Calculated properties

Q: What does DFT-r2SCAN give for Sb substituting for Se (next to 3 Ta) in a sheet of TaMoSe4 (1 in 24)?
A: The ΔE_sub is 2.48 eV.

Task: estimate the DFT-r2SCAN result for Cs2LiFeCl6 in Fm-3m (remark: not the ground state).
Answer: V/N 26.1 Å3/atom

Task: estimate the DFT-r2SCAN result for molybdenum-site magnesium (MgMo) (10-fold site) in Al4 Mo1 in Cm (1 in 6).
Answer: ΔE_sub 2.15 eV

Task: estimate the PET-OMAD-S (machine-learned potential) result for a neutral mercury antisite on the zinc site (HgZn) (site 3 of 3) in Cd1 Hg3 Te7 Zn3 in R3m (42-atom cell, from the pure elements).
Answer: E_f 0.45 eV

Task: estimate the DFT-HSE06 result for Mg4Zn4SeTe7 in Pmm2.
Answer: V/N 30.5 Å3/atom

Task: estimate the DFT-r2SCAN result for RhHg2 in P4/mmm.
Answer: density of states within about 0.4 eV of the Fermi energy 0.383 states/eV per atom

Q: What does DFT-r2SCAN give for aluminum-site silicon (SiAl) in Al3 Ce1 Pd2 in P6/mmm (16.7% Si)?
A: The density of states within about 0.4 eV of the Fermi energy is 0.856 states/eV per atom, the spin polarisation near the Fermi level is 53.53 %, the total magnetization of the cell is 1.556 μB and the maximum local spin moment is 0.723 μB.

Q: What does DFT-HSE06 give for Co2 Fe3 Ni7 in C2?
A: The density of states within about 0.4 eV of the Fermi energy is 0.199 states/eV per atom, the spin polarisation near the Fermi level is 8.99 % and the maximum local spin moment is 3.372 μB.

Task: estimate the DFT-HSE06 result for the (10-10) facet of Cd1 Co2 F6 in P-31m (13.4 Å film).
Answer: mean distance to the closest neighbouring atom 2.018 angstrom, vertical distance between the film's topmost and bottommost nuclei 12.51 angstrom and shortest interatomic contact 1.895 angstrom

Task: estimate the SCAN+rVV10 result for a neutral missing iodine atom (VI) (5-fold site) in α-Cs2CdI4 (28-atom cell, from the pure elements) (remark: doubtful: it includes the strain energy of another functional's geometry).
Answer: E_f 3.19 eV

Task: estimate the DFT-PBEsol result for a neutral carbon interstitial defect (C_i) in Ni7 Si1 in Fm-3m (32-atom cell, Ni-rich).
Answer: E_f 1.46 eV

Q: What does vdW-DF-cx give for a (001) slab of Cu1 Ni1 (about 8 Å thick ({10-11} on the underlying hexagonal axes), with Co for the outermost Cu)?
A: The magnetic moment per atom is 0.72 μ_B/atom.